{"formula": "Si(111) with one Si-H bond per outermost atom, of which 7.8 per nm² are converted to Si-F", "case": "recoil ejection of SiF from the surface, whole SiF group kicked along the outward surface normal, 3 Si–Si bonds to the surface, group's Si atom 1.61 Å below the topmost atom, 1.15 nm² cell, 0 K", "xc": "r²SCAN", "mean length of its Si-Si bonds to the surface (before the kick) [Å]": 2.34, "Si-F bond length within the group (before the kick) [Å]": 1.61, "sum of Bader charges over the group's atoms prior to recoil [e]": -0.06}